Q: What does r2SCAN meta-GGA give for LaCoGeN (P4/nmm)?
A: The volume is 15.9 Å^3/atom.